{"compound": "CoRu₇", "space_group": "Fm3̄m, no. 225", "system": "+1.6% biaxial strain in the (001) plane", "method": "optB88-vdW", "electronic density of states near the Fermi level (within about 0.2 eV) [states/eV per atom]": 1.099}